Computed values

* ZrN (Fm-3m), free-standing 1.72 nm thick (111) film, 13 atomic layers, both faces Zr-terminated, 300 K, current along [10-1]: PBEsol on rescaled r²SCAN geometries (remark: not checked against measurements; functionals differ widely on its moments; another spin state competes) Sharvin conductance per unit width with E$_F$ shifted by -0.2 eV 15.9 G₀/nm, Sharvin conductance per unit width with E$_F$ shifted by -0.1 eV 16.7 G₀/nm, Sharvin conductance per unit width with E$_F$ shifted by +0.1 eV 17.8 G₀/nm, Sharvin conductance per unit width with E$_F$ shifted by +0.2 eV 16.6 G₀/nm